Calculations on Ag diffusion along the coincidence-site-lattice interface between Cu(111) and Al-terminated α-Al2O3(0001) (near-coincidence 13:4 cell, rotated through 13.9°, Al2O3 layer under -4.2% and -4.2% in-plane strain) with GGA-PBEsol (remark: the same calculation in r2SCAN missed its lab check; an idealized interface; the cell's two interfaces act on each other across the thin layer) yield an energy of the substitutional Ag above the most stable state of Ag there of 0.00 eV.